compound	case	functional	remark	result
amorphous mixed oxide of indium, gallium and zinc in the atomic proportions 1:1:2	O atom (neighbours Ga at 1.82 Å (which has 4 O), Zn at 1.89 Å (4 O), Zn at 2.03 Å (4 O)), pristine, quenched model 3, 1 eV broadening, energies calibrated against the measured ZnO peak	r²SCAN with half a core hole	not checked against measurements; a learned potential made the glass	oxygen K-shell absorption cross-section σ at the spectrum's only peak 1.46 Mb
low-density non-crystalline InGaZnO₄ (mass density 4.75 g/cm³)	O atom (neighbours Ga at 1.83 Å (which has 4 O), In at 2.14 Å (6 O), In at 2.14 Å (5 O)), pristine, quenched model 2, 1 eV broadening, energies calibrated against the measured ZnO peak	r²SCAN with a full core hole	not checked against measurements; a learned potential made the glass	O K-edge absorption cross section at the 1st of 3 peaks 1.06 Mb; O K-edge XAS intensity at the top of peak 2 of 3 (as a cross section) 0.78 Mb; σ_peak (O K-edge XAS, peak 3 of 3) 0.55 Mb
amorphous In2O3	O atom (neighbours In at 2.11 Å (which has 5 O), In at 2.26 Å (5 O), In at 2.26 Å (5 O), In at 2.62 Å (6 O); 2.75 Å from the defect) at an O vacancy (charge 0; the missing O was bonded to 3 In; nearest metals In at 1.5 Å, In at 2.0 Å, In at 2.3 Å, In at 3.4 Å and In at 3.6 Å), 1 eV broadening, energy scale calibrated to ZnO's measured peak	LAK with a full core hole on r²SCAN geometries	not checked against measurements; a learned potential made the glass; it may ionize in a larger cell	O K-edge absorption cross section at the 1st of 4 peaks 0.86 Mb; O K-edge XAS intensity at the top of peak 2 of 4 (as a cross section) 0.95 Mb; σ_peak (O K-edge XAS, peak 3 of 4) 0.69 Mb; O K-edge absorption cross section at the 4th of 4 peaks 0.34 Mb
amorphous mixed oxide of indium, gallium and zinc in the atomic proportions 10:1:1	O atom (neighbours In at 2.08 Å (which has 5 O), In at 2.17 Å (5 O), In at 2.31 Å (6 O), In at 2.42 Å (6 O); 2.47 Å from the defect) at an O vacancy (charge +2; the missing O was bonded to 4 In; nearest metals In at 2.3 Å, In at 2.4 Å, In at 2.4 Å, In at 2.8 Å and In at 3.4 Å), broadening of 1 eV, energy axis shifted so the ZnO peak matches experiment	LAK with a full core hole on r²SCAN geometries	not checked against measurements; a learned potential made the glass	O K-edge absorption cross section at the 1st of 4 peaks 0.87 Mb; O K-edge XAS intensity at the top of peak 2 of 4 (as a cross section) 0.64 Mb; σ_peak (O K-edge XAS, peak 3 of 4) 0.58 Mb; O K-edge absorption cross section at the 4th of 4 peaks 0.46 Mb
indium zinc oxide (amorphous, 1 In per 1 Zn)	O atom (neighbours Zn at 2.00 Å (which has 4 O), Zn at 2.04 Å (4 O), In at 2.11 Å (5 O), In at 2.29 Å (5 O)), pristine, quenched model 4, 1 eV broadening, energies calibrated against the measured ZnO peak	r²SCAN with a full core hole	not checked against measurements; a learned potential made the glass	O K-edge absorption cross section at the 1st of 3 peaks 1.00 Mb; O K-edge XAS intensity at the top of peak 2 of 3 (as a cross section) 0.67 Mb; σ_peak (O K-edge XAS, peak 3 of 3) 0.57 Mb
amorphous mixed oxide of indium, gallium and zinc in the atomic proportions 4:2:3	O atom (neighbours Ga at 1.83 Å (which has 4 O), Ga at 1.97 Å (5 O), In at 2.15 Å (6 O)), pristine, quenched model 1, 1 eV broadening, energies calibrated against the measured ZnO peak	r²SCAN with a full core hole	not checked against measurements; a learned potential made the glass	O K-edge absorption cross section at the 1st of 2 peaks 1.07 Mb; O K-edge XAS intensity at the top of peak 2 of 2 (as a cross section) 0.90 Mb
amorphous In-Ga-Zn oxide (In:Ga:Zn = 3:1:1)	O atom (neighbours Ga at 1.86 Å (which has 4 O), Ga at 2.06 Å (4 O), In at 2.18 Å (6 O), In at 2.33 Å (6 O); 2.35 Å from the defect) at an O vacancy (charge 0; the missing O was bonded to 1 In and 2 Ga; nearest metals Ga at 1.6 Å, In at 1.7 Å, Ga at 2.4 Å, Zn at 2.6 Å and In at 3.4 Å), 1 eV broadening, energy scale calibrated to ZnO's measured peak	r²SCAN with a full core hole	not checked against measurements; a learned potential made the glass	O K-edge absorption cross section at the 1st of 2 peaks 1.21 Mb; O K-edge XAS intensity at the top of peak 2 of 2 (as a cross section) 1.03 Mb
amorphous mixed oxide of indium, gallium and zinc in the atomic proportions 1:2:1	O atom (neighbours Ga at 1.83 Å (which has 4 O), In at 2.06 Å (5 O), Zn at 2.19 Å (5 O)), pristine, quenched model 2, 1 eV broadening, energies calibrated against the measured ZnO peak	LAK with a full core hole on r²SCAN geometries	not checked against measurements; a learned potential made the glass	O K-edge absorption cross section at the 1st of 4 peaks 0.91 Mb; O K-edge XAS intensity at the top of peak 2 of 4 (as a cross section) 0.80 Mb; σ_peak (O K-edge XAS, peak 3 of 4) 0.64 Mb; O K-edge absorption cross section at the 4th of 4 peaks 0.43 Mb
amorphous mixed oxide of indium, gallium and zinc in the atomic proportions 4:1:1	O atom (neighbours Ga at 1.79 Å (which has 4 O), Zn at 1.90 Å (4 O), In at 2.06 Å (6 O)), pristine, quenched model 1, 1 eV broadening, energies calibrated against the measured ZnO peak	LAK with a full core hole on r²SCAN geometries	not checked against measurements; a learned potential made the glass	O K-edge absorption cross section at the 1st of 3 peaks 1.04 Mb; O K-edge XAS intensity at the top of peak 2 of 3 (as a cross section) 0.84 Mb; σ_peak (O K-edge XAS, peak 3 of 3) 0.36 Mb
amorphous mixed oxide of indium, gallium and zinc in the atomic proportions 1:3:2	O atom (neighbours Ga at 1.87 Å (which has 4 O), Ga at 1.91 Å (4 O), Zn at 2.04 Å (4 O)), pristine, quenched model 2, 1 eV broadening, energies calibrated against the measured ZnO peak	r²SCAN with half a core hole	not checked against measurements; a learned potential made the glass	O K-edge absorption cross section at the 1st of 3 peaks 1.43 Mb; O K-edge XAS intensity at the top of peak 2 of 3 (as a cross section) 1.26 Mb; σ_peak (O K-edge XAS, peak 3 of 3) 0.51 Mb
amorphous In-Ga-Zn oxide (In:Ga:Zn = 1:1:4)	O atom (neighbours Zn at 2.01 Å (which has 4 O), In at 2.10 Å (5 O), Zn at 2.10 Å (5 O), In at 2.17 Å (5 O)), defect-free, quenched sample 3, 1 eV broadening, energy scale calibrated to ZnO's measured peak	r²SCAN with a full core hole	not checked against measurements; a learned potential made the glass	O K-edge absorption cross section at the 1st of 5 peaks 0.73 Mb; O K-edge XAS intensity at the top of peak 2 of 5 (as a cross section) 0.79 Mb; σ_peak (O K-edge XAS, peak 3 of 5) 0.71 Mb; O K-edge absorption cross section at the 4th of 5 peaks 0.74 Mb; O K-edge absorption cross section at the 5th of 5 peaks 0.43 Mb
indium gallium oxide (amorphous, 1 In per 1 Ga)	O atom (neighbours Ga at 1.87 Å (which has 4 O), Ga at 1.91 Å (6 O), In at 2.06 Å (6 O)), pristine, quenched model 3, 1 eV broadening, energies calibrated against the measured ZnO peak	r²SCAN with a full core hole	not checked against measurements; a learned potential made the glass	O K-edge absorption cross section at the 1st of 3 peaks 1.06 Mb; O K-edge XAS intensity at the top of peak 2 of 3 (as a cross section) 0.79 Mb; σ_peak (O K-edge XAS, peak 3 of 3) 0.73 Mb
amorphous mixed oxide of indium, gallium and zinc in the atomic proportions 3:1:2	O atom (neighbours Zn at 1.90 Å (which has 4 O), In at 2.05 Å (5 O), In at 2.06 Å (6 O)), pristine, quenched model 1, 1 eV broadening, energies calibrated against the measured ZnO peak	r²SCAN with a full core hole	not checked against measurements; a learned potential made the glass	O K-edge absorption cross section at the 1st of 5 peaks 0.98 Mb; O K-edge XAS intensity at the top of peak 2 of 5 (as a cross section) 0.68 Mb; σ_peak (O K-edge XAS, peak 3 of 5) 0.68 Mb; O K-edge absorption cross section at the 4th of 5 peaks 0.57 Mb; O K-edge absorption cross section at the 5th of 5 peaks 0.40 Mb
indium zinc oxide (amorphous, 1 In per 3 Zn)	O atom (neighbours Zn at 1.96 Å (which has 4 O), Zn at 1.98 Å (4 O), In at 2.06 Å (5 O), Zn at 2.34 Å (5 O)), pristine, quenched model 4, 1 eV broadening, energies calibrated against the measured ZnO peak	r²SCAN with half a core hole	not checked against measurements; a learned potential made the glass	O K-edge absorption cross section at the 1st of 2 peaks 1.40 Mb; O K-edge XAS intensity at the top of peak 2 of 2 (as a cross section) 0.55 Mb
amorphous form of Ga₂O₃	O atom (neighbours Ga at 1.84 Å (which has 4 O), Ga at 1.87 Å (4 O), Ga at 2.08 Å (5 O); 3.33 Å from the defect) at an O vacancy (charge +2; the missing O was bonded to 3 Ga; nearest metals Ga at 2.2 Å, Ga at 2.3 Å, Ga at 2.7 Å, Ga at 3.3 Å and Ga at 3.8 Å), broadening of 1 eV, energy axis shifted so the ZnO peak matches experiment	r²SCAN with half a core hole	not checked against measurements; a learned potential made the glass	O K-edge absorption cross section at the 1st of 2 peaks 1.31 Mb; O K-edge XAS intensity at the top of peak 2 of 2 (as a cross section) 0.97 Mb
amorphous mixed oxide of indium, gallium and zinc in the atomic proportions 1:3:6	O atom (neighbours Ga at 1.87 Å (which has 4 O), Zn at 1.95 Å (4 O), Zn at 2.10 Å (4 O), Zn at 2.11 Å (4 O)), pristine, quenched model 4, 1 eV broadening, energies calibrated against the measured ZnO peak	LAK with a full core hole on r²SCAN geometries	not checked against measurements; a learned potential made the glass	O K-edge absorption cross section at the 1st of 3 peaks 1.37 Mb; O K-edge XAS intensity at the top of peak 2 of 3 (as a cross section) 0.82 Mb; σ_peak (O K-edge XAS, peak 3 of 3) 0.42 Mb